When bis(cyclopentadienyl)ruthenium adsorbed on a full inhibitor layer of acetic acid (bound by AcOH → C2H3O2* + ½ H2; 7.6 per nm²) on pristine Ru(0001) (1.57 nm² surface unit cell) is calculated with r2SCAN+rVV10, the closest C···H contact, C of the molecule to H of an inhibitor is 2.82 Å, the z(Ru, precursor) − z(top heavy atom, undisturbed layer) is 4.8 Å and the Bader charge of the adsorbate is 0.01 e.